DFT results

Q: What does a collision-limit estimate on ωB97M(2)//PBE0-D3(BJ) give for the gas-phase reaction Mo(EtCp)2H2 → Mo(EtCp)H2 + EtCp (remark: not checked against measurements; far from the other functionals; a ground state's spin is unsure)?
A: The log10 of an upper bound on the high-pressure rate constant in s⁻¹ (200 °C) is -36.1, the log10 of an upper bound on the high-pressure rate constant in s⁻¹ (300 °C) is -25.6 and the log10 of an upper bound on the high-pressure rate constant in s⁻¹ (400 °C) is -18.3.

Q: What does r2SCAN+rVV10 give for N₂ on beta-Si₃N₄ (0001) having 6.0 NH₂/nm² plus 6.0 NH/nm² (non-dissociative adsorption, θ = 0.67 nm⁻²)?
A: The net Bader charge on the adsorbate is -0.02 e and the vacuum level shift on adsorption is 0.04 eV.

Q: What does optB88-vdW//rev-vdW-DF2 give for the reaction CH3CH(CH3)NCH(O)CHNCH(CH3)CH3* → iPr-dad* + O* on Ni(111) (iPr-dad: 1,4-diisopropyl-1,4-diazabutadiene) (remark: the same calculation in rev-vdW-DF2 missed its lab check)?
A: The activation barrier from the adsorbed reactant is 0.52 eV.

Task: estimate the DFT (r2SCAN) result for Ni on the Al sublattice at the Σ5 (210)[001] symmetric tilt GB of Cu3Au-type Al₃Sc (Γ = 1/1.12 atoms/nm²) (remark: not checked against measurements).
Answer: Rice-Wang change in the work of separation per solute atom (negative if embrittling) (solute left where the cleavage finds it) 1.25 eV, change in the work of separation per area (solute left where the cleavage finds it) 0.18 J/m² and free-surface segregation energy from a substitutional site in bulk Al3Sc (negative if bound) (solute left where the cleavage finds it) 0.29 eV

Task: estimate the DFT (r2SCAN) result for an O atom (bonded to 3 In and 1 Zn; 2.57 Å from the defect) at an O vacancy (charge +2; the missing O was bonded to 4 In and 1 Zn; nearest metals Zn at 2.2 Å, In at 2.5 Å, In at 2.6 Å, In at 2.7 Å and In at 2.8 Å) in non-crystalline In-Zn oxide of metal composition In:Zn = 5:1 (remark: not checked against measurements; a learned potential made the glass; without the cell's charged background, about 0.2 eV higher per unit of positive charge; with the core hole its sign may differ).
Answer: initial-state O 1s binding-energy shift (relative to its element's mean in the defect-free film) 0.75 eV and initial-state O 1s binding-energy shift (relative to the same atom without the defect) 0.39 eV

Task: estimate the transition-state theory on rev-vdW-DF2//r2SCAN+rVV10 result for the reaction [C2H6N]* + Ru(EtCp)(dmpd) → dmpd* + [C2H6N]Ru(EtCp)* (Ru(EtCp)(dmpd) = (2,4-dimethylpentadienyl)(ethylcyclopentadienyl)ruthenium) at a full inhibitor layer of bis(dimethylamino)dimethylsilane (bound by SiMe2(NMe2)2 → SiC4H12N* + C2H6N*; 1.1 per nm²), less one molecule per cell, on bare TiN(100) slab (A = 1.78 nm², P = 10 Pa) (remark: not checked against measurements; a structure isn't fully relaxed; from a constrained structure, not a true saddle; its electronic state is in doubt; other bonds change too; with estimated vibrations).
Answer: log10 of the net rate per site in s⁻¹, ignoring competing reactions (150 °C) -37.2, log10 of the net rate per site in s⁻¹, ignoring competing reactions (250 °C) -30.4 and log10 of the net rate per site in s⁻¹, ignoring competing reactions (350 °C) -25.8

Q: What does PBEsol + transition-state theory with r2SCAN vibrations give for the Si vacancy on Ni/Si-terminated δ-Ni2Si(001) (bulk-terminated, minimum-surface-energy termination) (remark: the same calculation in r2SCAN missed its lab check on pure metals' adatoms; its lowest form is Si vacancy plus Ni vacancy plus Ni adatom; a lower path may exist; a lower form of the defect may exist; may not be converged with the cell's size; this ideal face wouldn't be stable in equilibrium)?
A: The log10 of the defect's own diffusion coefficient in cm²/s at 300 °C (across [010]) is -12.7.

Q: What does DFT (r2SCAN) give for an H atom (neighbours Zn at 1.74 Å (which has 4 O), In at 2.45 Å (5 O); nearest O at 2.28 and 2.50 Å) with the most spin in its sphere at interstitial H (charge 0; as H on metal; nearest metals Zn at 1.7 Å, In at 2.4 Å, Ga at 2.5 Å, Ga at 2.6 Å and In at 3.0 Å) in amorphous InGaZnO₄ cooled from the melt at 3 K/ps (remark: a learned potential made the glass; this form is never the stable one in HSE06)?
A: The net s spin on the atom (in its PAW sphere) is 0.249 electrons.

Task: estimate the HSE06 on r2SCAN geometries result for a Zn atom (neighbours O at 1.96, 1.99, 2.04 and 2.11 Å; nearest metal Ga at 2.96 Å; 4.58 Å from the defect) at an O vacancy (charge +1; the missing O was bonded to 1 In and 2 Ga; nearest metals Ga at 1.8 Å, Ga at 2.3 Å, In at 3.3 Å, In at 3.3 Å and Ga at 3.5 Å) in amorphous In-Ga-Zn oxide (In:Ga:Zn = 1:2:1) (remark: not checked against measurements; a learned potential made the glass; the isotropic part lacks core polarization; this form is never the stable one in HSE06).
Answer: isotropic ⁶⁷Zn hyperfine coupling 8.2 MHz, principal ⁶⁷Zn hyperfine value (smallest in size) 8.0 MHz, principal ⁶⁷Zn hyperfine value (middle in size) 8.2 MHz and principal ⁶⁷Zn hyperfine value (largest in size) 8.5 MHz

Q: What does r2SCAN+rVV10 with PBEsol's Born charges and ε∞ give for the rutile polymorph of TiO₂ ((001) film biaxially strained by +3%, I-4 structure, indexed on the parent rutile cell with a ≤ b, single domain, clamped at constant strain, 0 K) (remark: this method missed its lab check; undoped rutile TiO2 comes out much too soft)?
A: The permittivity between fields of ±1 MV/cm (normal to the film) is 211, the polarization induced by 1 MV/cm (normal to the film) is 18.61 μC/cm² and the energy density stored at 1 MV/cm (normal to the film) is 9.60 J/cm³.

Q: What does r2SCAN+rVV10 give for the reaction Hf(MeCp)2Me(OMe) → Hf(MeCp)2(OMe)* + Me* (Hf(MeCp)2Me(OMe) = methoxo(methyl)bis(methylcyclopentadienyl)hafnium) at a full inhibitor layer of trimethoxy(propyl)silane (bound by Si(nPr)(OMe)3 → SiC5H13O2* + CH2O* + ½ H2; 2.0 per nm²), less one molecule per cell, on clean (110) facet of W (simulation cell cross-section 1.48 nm²) (remark: not checked against measurements; from a constrained structure, not a true saddle; the reference layer relaxed to a lower form)?
A: The transition-state energy (relative to the separated reactants) is -1.48 eV, the activation barrier (from the adsorbed state) is 0.46 eV and the shift of the transition-state energy by the inhibitor (inhibited less uninhibited surface, each at its best site) is 1.61 eV.

Q: What does ωB97M-V/C-PCM//B3LYP-D4 give for the aqueous cleavage of the Si-O bond of SiF3-OSi(NH2)3 (a cluster model of silicon oxynitride) by F⁻ (3 further explicit waters, etchant at 1 mol/L, associative path) (remark: this method missed its lab check)?
A: The Gibbs energy barrier at 25 °C (largest rise from the reactants or any minimum reached first) is 53.9 kJ/mol and the log10 of the Eyring rate per bond in s⁻¹ (25 °C, 1 mol/L of etchant) is 3.4.

Q: What does RPBE ΔSCF on r2SCAN+rVV10 geometries give for a Ru atom (in C8H10O2Ru; bonded to 6 C, and to 2 Co of the surface) of the adsorbed product of the step Ru(dmbd)(CO)3 → Ru(dmbd)(CO)2* + CO* (dmbd = 2,3-dimethylbutadiene) on uncovered (0001) face of cobalt (surface coverage 1.19 nm⁻²) (remark: its lab check passed, but had no case like this; its calibration, in a metal, may not carry over; the product may have lower forms; less sure for a transition metal in a compound)?
A: The core-level Ru 3d5/2 binding energy (from the Fermi level, calibrated to one measured line) is 280.04 eV.

Q: What does B2GP-PLYP-D3(BJ)//ωB97X-D3(BJ) give for the gas-phase dissociation Si(allyl)Cl3 → Si(allyl)Cl2 + Cl (remark: not checked against measurements)?
A: The bond dissociation energy at 0 K is 4.71 eV.

Q: What does rev-vdW-DF2//r2SCAN+rVV10 give for an inhibitor layer of p-toluidine (bound by toluidine → C7H8N* + ½ H2) on clean (111) facet of Cu (simulation cell cross-section 1.48 nm²) (remark: r2SCAN+rVV10 missed its lab check on layers' densities and losses)?
A: The reaction energy per added molecule (from 4 to 4.7 per nm²) is 0.19 eV.

Task: estimate the r2SCAN-D4/SMD//B3LYP-D4 with 12 explicit outer waters result for the aqueous half-reaction [Cu(H2PO4)(H2O)4]⁺ + e⁻ ⇌ [Cu(H2PO4)(H2O)2] + 2 H2O (ligand, in any protonation state: phosphate) (remark: the method's mean absolute error on like measurements is 0.30 V).
Answer: standard reduction potential vs SHE 0.08 V

Q: What does DFT (r2SCAN) give for MgO in Fm-3m (fully relaxed (111)[11-2] shear deformation) (remark: past the first instability in r2SCAN)?
A: The strain energy (at 42% shear strain) is 493.4 meV/atom, the strain energy (at 45.5% shear strain) is 553.2 meV/atom and the strain energy (at 49% shear strain) is 612.2 meV/atom.

Q: What does DD-r2SCAN give for an O–H defect pair (Oᵢ–Hᵢ) in Si (lowest formation energy configuration for each q)?
A: The relaxation volume (charge -1, Fermi level at the valence band top) is 11.9 Å³, the relaxation volume (charge -1, Fermi level at the conduction band bottom) is 14.6 Å³, the slope of the formation energy with tensile biaxial strain in the (001) plane (charge -1, Fermi level at the valence band top) is -93 meV/%, the slope of the formation energy with tensile strain under uniaxial stress along [110] (charge -1, Fermi level at the valence band top, minimum over orientations) is -76 meV/% and the slope of the formation energy with tensile strain under uniaxial stress along [110] (charge -1, Fermi level at the valence band top, maximum over orientations) is -10 meV/%.

Task: estimate the r2SCAN+rVV10 result for polar orthorhombic (Pca21) Hf0.5Zr0.5O2 with Sc on 12.5% of the cation sites and Nb on 12.5% of the cation sites (stress-free, one quasi-random Hf12Zr12Sc4Nb4O64 cell).
Answer: effective coordination number of Nb 6.4, mean bond length of Nb 2.040 Å, effective coordination number of O 3.3 and mean bond length of O 2.120 Å

Task: estimate the ωB97X-D3(BJ) result for gaseous V(NEtMe)4⁻ (triplet, anion of: tetrakis(ethylmethylamido)vanadium).
Answer: Hirshfeld charge on the V atom 0.40 e, Hirshfeld charge on each ethylmethylamido ligand -0.35 e, Hirshfeld spin population on the V atom 1.78 and Hirshfeld spin population on each ethylmethylamido ligand 0.06

Q: What does LAK on r2SCAN geometries give for a Zn atom (neighbours O at 1.91, 1.95, 1.97 and 2.07 Å; nearest metal Ga at 2.98 Å; 3.6 Å from the defect) at an O vacancy holding one H (charge 0; as H on metal; the missing O was bonded to 2 Ga and 1 Zn; nearest metals Zn at 1.6 Å, Ga at 1.9 Å, Ga at 2.2 Å, Zn at 3.3 Å and Zn at 3.6 Å) in non-crystalline Ga-Zn oxide of metal composition Ga:Zn = 2:1 (remark: a learned potential made the glass; this form is never the stable one in HSE06)?
A: The net s spin on the atom (in its PAW sphere) is -0.003 electrons, the net p spin on the atom (in its PAW sphere) is -0.002 electrons and the net d spin on the atom (in its PAW sphere) is 0.002 electrons.

Task: estimate the r2SCAN-D4//ωB97X-D3(BJ) result for the gas-phase ion-pair dissociation e⁻ + HfOBr → HfBr⁺ + O⁻ + e⁻ (remark: not checked against measurements).
Answer: thermochemical threshold energy at 0 K 13.20 eV

Task: estimate the harmonic transition-state theory on optB88-vdW//rev-vdW-DF2 result for the surface step SiI₃OC(CH₃)(CHC(CH₃)(O))* → SiI₂OC(CH₃)(CHC(CH₃)(O))* + I* on the Si-terminated CoSi₂(111) surface (remark: the same calculation in rev-vdW-DF2 missed its lab check on barriers; a lower, chelated state may have been missed).
Answer: log10 of the forward rate constant in s⁻¹ (200 °C) 7.8, log10 of the forward rate constant in s⁻¹ (300 °C) 8.7 and log10 of the forward rate constant in s⁻¹ (400 °C) 9.3

Task: estimate the transition-state theory on rev-vdW-DF2//r2SCAN+rVV10 result for the reaction O-H* + ZrCl4 → O-ZrCl3* + HCl on amorphous HfO₂ with 6.7×10¹⁴ OH/cm² (A = 1.19 nm², P = 10 Pa) (remark: this method missed its lab check on sticking probabilities; one patch of a glass that a learned potential made; with estimated vibrations).
Answer: log10 of the reaction probability per collision (250 °C) 0.0